compound & system & theory & remark & result \\
\hline
anatase phase of TiO$_2$ & (100) film, -1% epitaxial strain, Imma phase & r2SCAN+rVV10 & not checked against measurements & strain energy relative to the stress-free cell 6.7 meV per formula unit; mean in-plane stress (positive if tensile) -3.4 GPa \\
the reaction AlHCl* → AlCl* + H* on Al-terminated Al3Ti(110) & - & harmonic transition-state theory on RPBE//rev-vdW-DF2 & - & log10 of the forward rate constant in s⁻¹ (200 °C) 10.0; log10 of the forward rate constant in s⁻¹ (300 °C) 10.6; log10 of the forward rate constant in s⁻¹ (400 °C) 11.0; log10 of the backward rate constant in s⁻¹ (300 °C, per site at unit coverages) 11.4 \\